According to transition-state theory on RPBE//r²SCAN+rVV10, the etch step (*O)Si(CH3)3 + HF(g) + HF(g) → *OH + HF(g) + SiF(CH3)3(g) (HF breaking the last Si-O back bond, with a second HF as the proton's relay) on α-cristobalite SiO2(101) with mixed OSiMe3/OH termination (2.4 and 2.4 nm⁻², respectively) (1.63 nm² cell) (remark: r2SCAN+rVV10 missed its lab check on barriers; a higher saddle may lie on the way) has a log10 of the surface reaction rate constant in s⁻¹ at 25 °C, from the adsorbed state of -11.6 and a log10 of the surface reaction rate constant in s⁻¹ at 250 °C, from the adsorbed state of -1.4. At the transition-state theory on rev-vdW-DF2//r²SCAN+rVV10 level, the reaction Si2H5* → SiH* + SiH4(g) (elimination from an adsorbed fragment; the group's SiH3 leaves with one of its own H atoms) at the two atoms of one dimer (Si-Si2H5 and Si-H) on Si(001)-(2×1):H surface, apart from the reacting sites (2.36 nm² cell) (remark: not checked against measurements; the products lie above the transition state) shows a log10 of the rate constant in s⁻¹ at 400 °C of 0.8, a log10 of the rate constant in s⁻¹ at 600 °C of 3.7, a log10 of the rate constant in s⁻¹ at 800 °C of 5.5 and a log10 of the rate constant in s⁻¹ at 1000 °C of 6.8.